ZnGaAlSiAs4 (102) (I-4) was studied in r²SCAN, where its surface formation energy equals 0.80 J m-2.
Rb2GaAlSn4 (Cc) (temperature: 300) was studied in PBEsol, where its lattice thermal conductivity along the most conductive direction at 300 K from the Boltzmann transport equation with PBEsol equals 0.58 W/m·K, its PBEsol-BTE mean phonon thermal conductivity at 300 K neglecting phonon-isotope scattering equals 0.50 W/m·K, its τ_4ph⁻¹/τ_tot⁻¹ of heat-carrying modes (300 K, BTE, PBEsol) equals 17.5 %, its PBEsol BTE phonon MFP at 50% thermal conductivity accumulation at 300 K equals 9.9 nm, its κ_lat (a axis, 300 K, PBEsol BTE) equals 0.58 W/m·K and its κ_L along b at 300 K (BTE, PBEsol) equals 0.58 W/m·K.
Within r²SCAN, Er3Ru4Al12 (P63/mmc) is found to have a shear modulus μ of 81 GPa and a Young's modulus (Y) of 202 GPa.
Sr3LaTi4N8 (P4mm) (double counting: following, bands: r2scan, kelvin: 600, wavelength: 5000) was studied in r²SCAN+DMFT at 600 K with no U on the anions, where its paramagnetic gap from the DMFT optics calculation equals 0.0 eV, its DMFT reflectance at 5000 nm equals 92 %, its DMFT-calculated linear absorption coefficient for 5000 nm light equals 25.7 per μm, its DMFT optical conductivity integrated up to 0.5 eV, normalized to the band-structure value equals 98 %, its flat-surface solar absorptivity calculated by DMFT equals 74 % and its visible light transmittance of a 10 nm metal film (DMFT) equals 75 %.
Within r²SCAN, Si2(CN2)N2 (Cmc21) is found to have a mass per unit volume of 2.23 g/cm³, an energy above the convex hull of competing phases of 85 meV/atom and a cohesive energy E_c of 5.93 eV/atom.
Within PBEsol, Al7Ta3N12 (P31m) is found to have a cell volume per atom of 11.0 Å³ per atom.
Within r²SCANh, Be2VN3 (Cmc21) is found to have a cell volume per atom of 8.6 Å³ per atom.
The (100) surface of HgZnTe2 (I-42d) was studied in r²SCAN+rVV10, where its surface formation energy equals 0.39 J m-2.